SnGe2O6 [P42/mnm, tetragonal]; the study of doping limits (r2SCAN+rVV10, against HSE06's band edges); p-type pinning energy relative to the VBM 0.54 eV; n-type dopability limit below the conduction-band minimum (CBM) -1.55 eV
Zr2GeSeS4 [P21/m, monoclinic]; the study of doping limits (r2SCAN+rVV10, against HSE06's band edges); p-type pinning energy relative to the VBM -0.37 eV; n-type dopability limit below the conduction-band minimum (CBM) -0.13 eV
Ga2GeSiSe2 [R3m]; the study of doping limits (r2SCAN+rVV10, against HSE06's band edges); p-type pinning energy relative to the VBM -0.76 eV
tungsten molybdenum telluride W2MoTe6 [Cmcm, orthorhombic]; the study of doping limits (r2SCAN+rVV10, against HSE06's band edges); p-type pinning energy relative to the VBM -0.96 eV; n-type dopability limit below the conduction-band minimum (CBM) -0.66 eV